DFT results

wurtzite Al₀.₇₅₀Ga₀.₂₅₀N, 180° domain wall, (213̄0) wall plane (IDB* structure, kink-kink separation 2.5 cells, kink-mediated wall motion using the existing kinks, one random occupation of 216 sites) was studied in LDA on r2SCAN+rVV10 geometries (remark: not checked against measurements), where its γ_DW equals 326 mJ/m².